Calculated properties

| Crystal | Space group | Case | Functional | Remark | Formation energy [eV] |
|---|---|---|---|---|---|
| WMo2VTe8 | P3m1 | neutral Te vacancy (site 6 of 8), 36-atom cell, from the pure elements | HSE06 hybrid DFT | doubtful: it includes the strain energy of another functional's geometry | -0.39 |